| compound | space group | case | experimental value | theory | result |
|---|---|---|---|---|---|
| tetragonal K2TeO4 | #139 | - | - | PBEsol | K0 71 GPa |
| rhombohedral Ti5Pt4NiGe5 | #160 | - | - | PBEsol | orientationally averaged effective hole mass (harmonic average) 0.799 m_e |
| anatase TiO2 | I41/amd | +2.25% shear strain between [001] and [100] | unstrained TiO2 (anatase, I41/amd): electron mass 1 m_e (smallest effective mass, slightly oxygen-deficient) | BLYP | electron effective mass m* 0.61 m_e |
| triclinic C10H10Cl2HgN6O2 | #2 | under an applied pressure of 6 GPa | - | SCAN+rVV10 | calculated E_gap 1.98 eV |